DFT results

With DFT (PBE), we obtain for a (10-10)-oriented surface of 2H-germanium (3.5 Å film, hydrogen-capped) (remark: doubtful: it includes the strain energy of another functional's geometry) an excess energy per unit surface area vs. the bulk and free H2 molecules of 0.287 J/m2. Calculations on a (110)-oriented surface of zinc blende SiGe (F-43m) (4.0 Å film, hydrogen-capped) with PET-OMat-S (machine-learned potential) yield an excess energy per unit surface area vs. the bulk and free H2 molecules of 0.150 J/m2. With optB88-vdW, we obtain for a (11-20)-oriented surface of Ge3Si (P3m1) (6.0 Å film, hydrogen-capped) (remark: doubtful: it includes the strain energy of another functional's geometry) an excess energy per unit surface area vs. the bulk and free H2 molecules of 0.392 J/m2. Calculations on the (111) surface of C (Fd-3m) (4.1 Å film, hydrogen-capped) with DFT-LDA (remark: doubtful: it includes the strain energy of another functional's geometry) yield an excess energy per unit surface area vs. the bulk and free H2 molecules of -1.054 J/m2. Calculations on the (10-10) surface of 4H-SiC (P63mc) (5.3 Å film, hydrogen-capped) with rev-vdW-DF2 (remark: doubtful: it includes the strain energy of another functional's geometry) yield an excess energy per unit surface area vs. the bulk and free H2 molecules of 0.223 J/m2. Calculations on the (10-10) surface of R8 Si (R-3) (8.9 Å film, hydrogen-capped) with DFT (PBE) yield an excess energy per unit surface area vs. the bulk and free H2 molecules of 0.100 J/m2. With PET-OMat-S (machine-learned potential), we obtain for a (110)-oriented surface of Ge3Sn (C2/m) (11.9 Å film, hydrogen-capped) an excess energy per unit surface area vs. the bulk and free H2 molecules of 0.347 J/m2. Calculations on a (0001)-oriented surface of lonsdaleite-type tin (11.6 Å film, hydrogen-capped) with DFT-LDA (remark: doubtful: it includes the strain energy of another functional's geometry) yield an excess energy per unit surface area vs. the bulk and free H2 molecules of 0.329 J/m2. With SevenNet-l3i5 (machine-learned potential), we obtain for a (100)-oriented surface of SnSi2Ge3 (Pmn2_1) (4.1 Å film, hydrogen-capped) an excess energy per unit surface area vs. the bulk and free H2 molecules of 0.370 J/m2.